When fluorine incorporated in place of oxygen in an amorphous oxide of In, Ga and Zn in the atomic ratio 10:1:1 (Fermi level at the CB minimum, reservoirs ½F₂ and ½O₂) is calculated with HSE06 (remark: a learned potential made the glass; not checked against measurements; some sites trap no further electrons), the σ(E_f) over sites, q = +1 is 0.26 eV.
We ran HSE06 (relaxed in HSE06) on Cl_O in amorphous In-Zn oxide (In:Zn = 1:2) (Fermi level at the CB minimum, reservoirs ½Cl₂ and ½O₂) (remark: a learned potential made the glass; not checked against measurements) and found that its σ(E_f) over sites, q = +1 is 0.42 eV.